baddeleyite-type HfO2, Sn-Ti pair (Sn(Hf)–Ti(Hf)), charge +1, spin 1/2, about C1 symmetry, nucleus: Ti with 7 O at 1.89 to 2.24 Å, part of the defect, 2.06 Å from the atom with the most spin
functional: HSE06
spin density integrated over the atom's Voronoi cell: -0.035 electrons
PAW-sphere s spin population of the atom: -0.002 electrons
p-orbital spin population in the atom's PAW sphere: -0.003 electrons
d-orbital spin population in the atom's PAW sphere: -0.034 electrons